Calculated properties

[r2SCAN meta-GGA] (Sn_Ga + F) near the a-SiO2/a-InGaZnO4 interface (model 2), 3.9 Å into the a-InGaZnO4 from interface 1 (remark: one site in one model; shallow levels aren't counted): equilibrium charge state over the entire bandgap of amorphous InGaZnO4 = 0.00 e
[HSE06 hybrid DFT] V_O + H near the interface of a-Al2O3 on a-InGaZnO4, 1.2 Å into the a-Al2O3 from interface 1 (remark: one site in one model; shallow levels aren't counted; the passivant doesn't stay bonded at the defect; includes a wider rearrangement of the stack): equilibrium charge state over the entire bandgap of amorphous InGaZnO4 = 3 e
[TASK] V_O + H near the interface of a-HfO2 on a-InGaZnO4, 1.1 Å into the a-HfO2 from interface 1 (remark: one site in one model; shallow levels aren't counted; the passivant doesn't stay bonded at the defect; a nearby site is lower; a lower state of another sort isn't counted; includes a wider rearrangement of the stack): equilibrium charge state over the entire bandgap of amorphous InGaZnO4 = 3 e